DFT results

Compound & Theory & Remark & Migration barrier of the pair of substitutional P and a vacancy on Ir sites [eV] \\
\hline
transgranular (lattice) diffusion of P in fcc Ir & RPBE & the same calculation in r2SCAN missed its lab check & 1.40 \\